Calculated properties

RbK2LaBr6 (R3), -0.5% biaxial strain in the (0001) plane; WC; volume 40.0 Å³ per atom
Lu3AgO6 (P-1); HSE12; volume 12.8 Å³ per atom